Formula, Symmetry, System, measured, Theory, Remark, Result
fcc Cu, -, -, bulk modulus 140 GPa (fcc), DFT-PBEsol, -, bulk modulus 168 GPa
BiAlO3, R3m, -, "BiAlO3 (perovskite, R3c): density 8.201 g/cm³ (from unit-cell volume)", DFT-PBE, -, density 8.139 g/cm³; mean distance to the nearest neighbour 1.958 Å; lattice constant a 5.427 Å; lattice constant c 6.814 Å; mean distance from the Al site to its 6 nearest neighbours 1.943 Å
Cu2CoMnO4, I-4m2, -0.5% biaxial strain in the (001) plane, -, DFT-PBEsol, -, net moment 0.57 μB/atom
W3GeSi5, Fmm2, at 4 GPa, -, DFT (LDA), doubtful, density of states within about 0.2 eV of the Fermi level 0.092 states/eV per atom